- HBr on amorphous SiO2 bearing 2.1 nm⁻² –OSi(CH3)3 and 2.1 nm⁻² OH, adsorbed as the whole molecule, 0.69 per square nanometre: ωB97M-V//r²SCAN+rVV10 (remark: not checked against measurements; one small patch, and a learned potential made the glass; the surface is metastable, as it has a lower form) adsorption energy E_ads (negative = exothermic) -0.36 eV